LiHfPtIn (F4̄3m) by DFT (r2SCAN) => energy separation between the two highest valence bands 0.32 eV
enargite Cu₃AsS₄ by DFT (r2SCAN) => energy separation between the two highest valence bands 0.01 eV